Computed values

At the RPBE ΔSCF on r2SCAN+rVV10 geometries level, a surface Ru atom (bonded to 9 Ru, and to N of the adsorbate; level with the adsorbate-free surface's top heavy atom; one of 2 alike) beside the adsorbed product of the step SiMe3(NMe2) → SiMe3* + NMe2* on adsorbate-free Ru(0001) (surface coverage 0.99 nm⁻²) (remark: its lab check passed, but had no case like this; the product may have lower forms) shows a Ru 3d5/2 binding energy (referenced to the Fermi level, calibrated to one measured line) of 279.80 eV and a ruthenium 3d5/2 core-electron binding energy shift (ΔCEBE) from the same level in the substrate of -0.20 eV.